Calculated properties

formula; system; theory; remark; result
Si(100)-(2×1), with one OH and one H on each dimer, and every OH on the same side of the row; "O atom (in a molecule with no bond to the surface; bonded to H and C; accepting an H bond from O, donating an H bond to O) of intact adsorbed iPrOH, coverage 0.85 per nm²"; HSE06 ΔSCF on r²SCAN+rVV10 geometries; not checked against measurements; core-level O 1s binding-energy shift (relative to O bonded to H and C in gaseous iPrOH) -1.51 eV
the aqueous equilibrium [FeCl2(H2O)4]⁺ + Cl⁻ ⇌ [FeCl3(H2O)3] + H2O; -; r²SCAN-D4/SMD//B3LYP-D4 with no outer waters; "the same calculation in ωB97M-V/SMD missed its lab check; the method's mean absolute error on like measurements is 8.8 log units"; log10 of the stability constant at 25 °C 10.9